Simulation summary

With PBEsol on HSE06 geometries, we obtain for a Si atom occupying a Hf lattice site neighboring an interstitial N atom in monoclinic hafnium oxide (charge 0, spin 1/2, about C1 symmetry, nucleus: Hf with 7 O at 2.03 to 2.36 Å and 1 N at 2.77 Å, 2.77 Å from the atom with the most spin) (remark: this charge is never the stable one; the isotropic part lacks core polarization) an A_iso(¹⁷⁷Hf) of 28.5 MHz and a ¹⁷⁷Hf anisotropic hyperfine parameter b (A∥ = a + 2b) of 3.13 MHz.